Calculated properties

CsMgH3 [R-3m]; GGA-PBEsol; mean high-frequency relative permittivity: 3.856; long-wavelength refractive index n∞ averaged over polarisation directions: 1.964; birefringence (ne − no): 0.008
Ca4OS3 [Pmn21], sheared by +1.2% between the [100] and [010] axes; GGA-PBEsol; minimum optical phonon frequency ω_min at the Γ point (imaginary modes negative): 41.72 cm-1